Computed values

(100)-oriented tetragonal InCo2Nb2 surface (#127), 14.0 Å thin film; r²SCAN+rVV10; D(E) averaged from about 0.2 eV below to about 0.2 eV above EF: 0.773 states/eV per atom